| Crystal | Case | Method | Remark | Result |
|---|---|---|---|---|
| melt-quenched amorphous HfSiO4 | fluorine interstitial, average over sites, Fermi level at the valence band maximum, referenced to the F2 molecule | HSE06 | this method failed its lab check; a learned potential made the glass; the carrier often lies away from the defect | formation energy (charge 0) -0.80 eV |
| melt-quenched amorphous LaAlO3 | cobalt-for-aluminum substitution, site-averaged, EF at VBM, μ from fcc Co and fcc Al | r²SCAN | the same calculation in HSE06 failed its lab check; a learned potential made the glass | formation energy (charge +1) 4.85 eV; formation energy (charge 0) 5.54 eV; formation energy (charge -1) 7.34 eV; formation energy (charge -2) 10.91 eV |
| melt-quenched amorphous SiO2 | lanthanum-for-silicon substitution, site average, Fermi energy at the valence band edge, referenced to double hexagonal close-packed La and elemental Si | r²SCAN | the same calculation in HSE06 failed its lab check; a learned potential made the glass | formation energy (charge 0) 2.63 eV; formation energy (charge -1) 4.40 eV |
| melt-quenched amorphous SrTiO3 | chlorine-for-oxygen substitution, averaged over sites, EF = E_VBM, relative to Cl2 and O2 molecules | r²SCAN | the same calculation in HSE06 failed its lab check; a learned potential made the glass | formation energy (charge +1) -0.55 eV; formation energy (charge 0) 2.62 eV; formation energy (charge -1) 6.15 eV |